| formula | symmetry | functional | result |
|---|---|---|---|
| orthorhombic LaGaO3 | Pnma | r2SCAN | per-axis rms displacement of La atoms from equilibrium at 298 K 0.070 Å; per-axis rms displacement of Ga atoms from equilibrium at 298 K 0.058 Å; per-axis rms displacement of O atoms from equilibrium at 298 K 0.082 Å |
| indium telluride In3Te4 | R-3m | r2SCAN+rVV10 | per-axis rms displacement of In atoms from equilibrium at 298 K 0.137 Å; per-axis rms displacement of Te atoms from equilibrium at 298 K 0.125 Å |
| tetragonal aluminium sulphide | - | r2SCAN | per-axis rms displacement of Al atoms from equilibrium at 298 K 0.087 Å; per-axis rms displacement of S atoms from equilibrium at 298 K 0.080 Å |
| Ba2CdB6O12 | R-3 | r2SCAN | per-axis rms displacement of Ba atoms from equilibrium at 298 K 0.098 Å; per-axis rms displacement of Cd atoms from equilibrium at 298 K 0.093 Å; per-axis rms displacement of B atoms from equilibrium at 298 K 0.097 Å; per-axis rms displacement of O atoms from equilibrium at 298 K 0.114 Å |
| A15 chromium metal | - | r2SCAN | per-axis rms displacement of Cr atoms from equilibrium at 298 K 0.057 Å |
| Cr2F5 | C2/c | r2SCAN+U | per-axis rms displacement of Cr atoms from equilibrium at 298 K 0.086 Å; per-axis rms displacement of F atoms from equilibrium at 298 K 0.122 Å |
| indium chromium sulfide In2CrS4 | Imma | r2SCAN | per-axis rms displacement of In atoms from equilibrium at 298 K 0.103 Å; per-axis rms displacement of Cr atoms from equilibrium at 298 K 0.102 Å; per-axis rms displacement of S atoms from equilibrium at 298 K 0.100 Å |
| beta-C2S | - | r2SCAN | per-axis rms displacement of Ca atoms from equilibrium at 298 K 0.083 Å; per-axis rms displacement of Si atoms from equilibrium at 298 K 0.065 Å; per-axis rms displacement of O atoms from equilibrium at 298 K 0.091 Å |